Simulation summary

- Ti₄Nb₂C₃I₆ in C2/m, No. 12: r²SCAN+D4 ρ 6.30 g/cm3, formation energy with respect to competing phases 177 meV per atom, DOS at EF 0.36 per eV per atom
- K₂Ca₃Ge₈ in C2/m, No. 12: r2SCAN ρ 1.94 g/cm3, atomisation energy per atom 3.19 eV per atom